Calculated properties

Q: What does HSE06 give for the nitrogen-vacancy–hydrogen complex near the interface of SiO2-capped polar GaN (SiO2/GaN interface 1, gallium-polar (0001) orientation of the GaN, 1.3 Å into the GaN) (remark: one site in one model; a metastable level; includes a wider rearrangement of the stack; its depth differs with its charge; this method missed its lab check)?
A: The transition level above valence band of GaN (+2/+1) is 2.70 eV and the transition level above valence band of GaN (+1/0) is 1.34 eV.

Q: What does TASK give for near-interface V_N, Si3N4 on the polar faces of GaN (6.0-Å depth in GaN relative to interface 2, (000-1) (N-polar) GaN face adjoining Si3N4, bonded to 4 Ga atoms) (remark: one site in one model; one charge is only metastable; the same calculation in HSE06 missed its lab check)?
A: The transition level above valence band of GaN (+3/+1) is -0.06 eV and the transition level above valence band of GaN (+2/+1) is -0.13 eV.